DFT results

When the reaction Ru(acac)2(CO)2* → Ru(CH3C(O)CC(CH3)O)(acac)(CO)2* + H* on Al-terminated RuAl(100) precovered with 1.9 CH3CH(CH2)CH3 per nm² (1.61 nm² cell, acac: acetylacetonate) is calculated with optB88-vdW//rev-vdW-DF2 (remark: the same calculation in rev-vdW-DF2 missed its lab check on clean surfaces' barriers; any barrier to entering the layer is left out), the Ea,app (from the gas-phase reactant) is -3.63 eV.
When the loss of CO from Fe(CO)3(PF3) to give Fe(CO)2(PF3) in the gas phase is calculated with r2SCAN-D4//ωB97X-D3(BJ) (remark: not checked against measurements; the double hybrid and the other functionals disagree; a ground state's spin is unsure), the BDE at 0 K is 1.82 eV.